| Crystal | Symmetry | Functional | Remark | Energy of mixing from CaY2O4 and MgY2O4 in the Cmcm structure [meV/atom] |
|---|---|---|---|---|
| orthorhombic CaMgY₄O₈ | #38 | r2SCANh+SOC | doubtful: it includes the strain energy of another functional's geometry | 3.397 |